Within r2SCAN+rVV10, Li4CaS3 in P-43m is found to have an E_form of -1.30 eV/atom.

GdNi9Si4 in I4/mcm was studied in r2SCAN meta-GGA, where its E_form equals -0.58 eV/atom.

Within DFT (PBE), LaNiSiH in I41md is found to have an E_form of -0.59 eV/atom.

Within optB86b-vdW, protactinium in R-3m is found to have an E_form of 0.15 eV/atom.